formula, space group, system, theory, remark, result
Ge, -, "O–Si complex (O(i)–Si(Ge)), at the measured lattice, charge 0, Cs symmetry, local vibrational mode: the highest of 4, shared by the defect's O and Si", r2SCAN, -, isotope shift of the harmonic wavenumber (³⁰Si in place of ²⁸Si at the defect's Si) -7.0 cm-1; isotope shift of the harmonic wavenumber (¹⁸O in place of ¹⁶O at the defect's O) -45.1 cm-1
monoclinic ZrO2, -, "Ti–N complex (Ti(Zr)–N(O)), charge +4, at a 3-fold site of O, C1 symmetry, local vibrational mode: the highest of 2, mainly a stretch of O-N", r2SCAN, "its lab check passed, but had no case like this", isotope shift of the harmonic wavenumber (¹⁵N in place of ¹⁴N at the defect's N) -23.1 cm-1; isotope shift of the harmonic wavenumber (¹⁸O in place of ¹⁶O at an O 1.34 Å from the defect's N) -19.7 cm-1
zinc-blende GaAs, F-43m, "N on As's site next to Si on Ga's site, charge -1, Cs symmetry, local vibrational mode: the 3rd highest of 5", r2SCAN, -, isotope shift of the harmonic wavenumber (¹⁵N in place of ¹⁴N at the defect's N) -2.5 cm-1; isotope shift of the harmonic wavenumber (³⁰Si in place of ²⁸Si at the defect's Si) -5.5 cm-1
4H-SiC, P63mc, "vanadium (V, which isn't a vacancy) on Si's site next to interstitial C, 4H polytype, charge 0, Cs symmetry, local vibrational mode: the 3rd highest of 3, mostly of atoms other than the defect's C, in a phonon gap", r2SCAN, "its lab check passed, but had no case like this", isotope shift of the harmonic wavenumber (¹³C in place of ¹²C at the defect's C) -2.1 cm-1; isotope shift of the harmonic wavenumber (¹³C in place of ¹²C at a C 1.35 Å from the defect's C) -11.7 cm-1
2H-MoS2, -, "vacancy–N complex (V(S)–N(S)), 2H polytype, at the measured lattice, charge 0, Cs but nearly C3v symmetry, local vibrational mode: the 2nd highest of 3", r2SCAN, -, isotope shift of the harmonic wavenumber (¹⁵N in place of ¹⁴N at the defect's N) -21.4 cm-1
Al1 As1, -, "Si–Be complex (Si(Al)–Be(Al)), charge 0, Cs symmetry, local vibrational mode: the 3rd highest of 3", r2SCAN, may lie within the host's longitudinal optical band, isotope shift of the harmonic wavenumber (³⁰Si in place of ²⁸Si at the defect's Si) -0.7 cm-1